Simulation summary

Task: estimate the hybrid DFT (HSE06) result for an oxygen interstitial (Oᵢ) in Ba₄Bi₂O in I4mm (remark: further charges may be stable).
Answer: trap level E_t − E_v (0/2-) 0.17 eV and trap depth E_c − E_t (0/2-) 0.90 eV

Q: What does DFT (r2SCAN) give for an excess electron self-trapped as a small polaron in RbBiCr₄O₁₄ in P2₁/c?
A: The polaron stabilization energy is 0.63 eV, the E_c − E_t is 1.36 eV, the structural distortion energy ΔE_dist is 0.73 eV and the hopping energy barrier E_hop is 0.24 eV.